| Compound | Symmetry | System | Functional | Remark | Core-level P 2p binding-energy shift (relative to P on Si's site at charge +1) [eV] |
|---|---|---|---|---|---|
| HfSiO4 | I41/amd, No. 141 | phosphorus–yttrium defect pair (P_Si–Y_Hf), charge -2, atom: P with 3 O at 1.57 to 1.59 Å and 1 Si at 2.30 Å, part of the defect | HSE06 ΔSCF on r2SCAN geometries | such values missed their lab check, which had only other elements | -3.16 |